wurtzite GaN, F interstitial defect, charge +1, atom: N with 1 F at 1.52 Å and 3 Ga at 1.96 to 2.00 Å, 1.5 Å from the defect by r2SCAN ΔSCF (remark: such values missed their lab check) => initial-state contribution to the N 1s core-level shift relative to the perfect crystal 2.65 eV
isolated neutral Ti–I atom pair, vs. E$_{cm}$, classical scattering on the repulsive part of V(r), lowest state found by scalar-relativistic MP2 (remark: not checked against measurements; less sure, as one determinant describes the pair poorly) => momentum transfer cross-section σ$_{mt}$ at a collision energy of 100 eV 4.84 Å², momentum transfer cross-section σ$_{mt}$ at a collision energy of 300 eV 2.93 Å², momentum transfer cross-section σ$_{mt}$ at a collision energy of 1000 eV 1.49 Å², momentum transfer cross-section σ$_{mt}$ at a collision energy of 3000 eV 0.758 Å²
tetragonal P42/nmc Hf$_{0.5}$Zr$_{0.5}$O$_{2}$ with Bi substituting 12.5% of the cation sites and charge-compensating vacancies on 3.12% of the O sites, zero pressure, one Hf$_{14}$Zr$_{14}$Bi$_{4}$O$_{62}$ SQS by r2SCAN (remark: not checked against measurements; the tetragonal cell is distorted, and is tetragonal only on average) => tr(ε$_{∞}$)/3 5.09
O-terminated TiN(111) (1 ML of O on the sites of the next N layer, with H on one third of the O atoms), surface O atom (bonded to 3 Ti; accepting an H bond from F; 0.1 Å below the adsorbate-free surface's top heavy atom) beside reacted ClF3 (split into Cl (on Ti), 2 × F (on Ti) and HF (with H from the slab, with no bond to the surface)), surface coverage 1.08 nm⁻² by r2SCAN ΔSCF on r2SCAN+rVV10 geometries (remark: its lab check passed, but had no case like this; an idealized termination; other products may be lower) => O 1s BE (vs. E$_{F}$, one-point calibration to experiment) 530.20 eV
gas-phase reaction BH2N(CH3)2 → BH2NCH3 + CH3 by RPBE//PBE0-D3(BJ) (remark: not checked against measurements) => ΔH$_{r}$(T = 298 K) 314.2 kJ mol⁻¹
amorphous multicomponent oxide with In, Ga and Zn cations in a mole ratio of 1:3:2, O atom (bonded to 1 In, 1 Ga and 1 Zn; 3.31 Å from the defect) at interstitial H (charge -1; as a hydroxyl; nearest metals Ga at 2.4 Å, Zn at 2.5 Å, Zn at 2.5 Å, Zn at 2.7 Å and Ga at 2.7 Å) by HSE06 on r2SCAN geometries (remark: such values missed their lab check; a learned potential made the glass; metals trap two of the electrons, and in HSE06 such forms are almost never as stable as charge +1; includes a lasting rearrangement of the glass) => ¹⁷O C_Q 5.06 MHz
interstitial C at the Σ7 (321)[-111] symmetric tilt grain boundary in CsCl-type RuAl, areal solute density 1/1.00 nm⁻² by RPBE (remark: not checked against measurements) => minimum segregation energy over all sites, referenced to an interstitial site in bulk RuAl (negative = attractive) -1.15 eV
cubic C (space group Fd$\bar{3}$m), Li diffusing interstitially, path: the lowest for long-range travel, charge +1 by HSE06 (remark: the same calculation in r2SCAN missed its lab check) => pressure derivative of the migration barrier, dE_m/dP 1.2 Å^3, slope of migration energy vs. tensile biaxial strain in the (001) plane -63 meV/%, smallest signed change in migration barrier per unit tensile strain over all orientations, uniaxial stress along [110] -94 meV/%, largest (most positive) strain coefficient of the migration energy among orientations, under uniaxial tension along [110] 32 meV/%